* diamond cubic Si (Fd-3m), interstitial Zn, charge +1, spin 1/2, about Td symmetry, nucleus: Si with 4 Si at 2.36 to 2.42 Å and 1 Zn at 2.76 Å, 2.76 Å from the atom with the most spin, mean of 6 alike: DD-PBE0 on HSE06 geometries (remark: probably depends on the cell's size; the isotropic part lacks core polarization) Si-29 contact hyperfine constant -25.5 MHz, anisotropic part b of the silicon-29 hyperfine interaction (where A∥ = a + 2b) -0.57 MHz